Task: estimate the harmonic transition-state theory on r2SCAN+rVV10//rev-vdW-DF2 result for the reaction Ru(cod)* → Ru* + cod* on Ru(0001) (cod: 1,5-cyclooctadiene) (remark: the same calculation in rev-vdW-DF2 missed its lab check on barriers; DFT didn't follow the whole path).
Answer: log10 of the forward rate constant in s⁻¹ (200 °C) -2.1, log10 of the forward rate constant in s⁻¹ (300 °C) 0.5, log10 of the forward rate constant in s⁻¹ (400 °C) 2.3 and log10 of the backward rate constant in s⁻¹ (300 °C, per site at unit coverages) -1.7

Task: estimate the harmonic transition-state theory on rev-vdW-DF2 result for the reaction of adsorbed cyclo[C(CH2CH3)(O)CHCHCHCHCH] with adsorbed O to adsorbed cyclo[C(CH2CH3)(O)CCHCHCHCH] and OH on Mo(321) (remark: this method missed its lab check on barriers).
Answer: log10 of the forward rate constant in s⁻¹ (200 °C, per site at unit coverages) -2.3, log10 of the forward rate constant in s⁻¹ (300 °C, per site at unit coverages) 0.4, log10 of the forward rate constant in s⁻¹ (400 °C, per site at unit coverages) 2.2 and log10 of the backward rate constant in s⁻¹ (300 °C, per site at unit coverages) 4.6